Crystal & System & Theory & Remark & ¹⁷O QCC (C_Q) [MHz] \\
\hline
a-InGaZnO$_{4}$ & O atom (bonded to 2 In and 2 Zn; 2.90 Å from the defect) at an O vacancy holding one H (charge +1; as H on metal; the missing O was bonded to 2 In, 1 Ga and 1 Zn; nearest metals Ga at 2.0 Å, In at 2.3 Å, Zn at 2.3 Å, In at 2.4 Å and Zn at 3.3 Å) & HSE06 on r2SCAN geometries & such values missed their lab check; a learned potential made the glass & 2.44 \\